Simulation summary

N on O's site in amorphous InGaZnO4 of low density (5.53 g/cm³) (at an O site originally bonded to Zn at 1.84 Å, Zn at 1.87 Å, In at 2.11 Å) was studied in DD-PBE0 (remark: a learned potential made the glass; not checked against measurements, and a related check on crystals missed; a single hole may be bound too weakly; one site in one model; may include the glass's own relaxation), where its donor level (0/+1) below Ec equals 1.16 eV, its acceptor level (-1/0) below Ec equals 1.14 eV, its donor level (0/+1) above Ev equals 2.56 eV and its acceptor level (-1/0) above Ev equals 2.58 eV.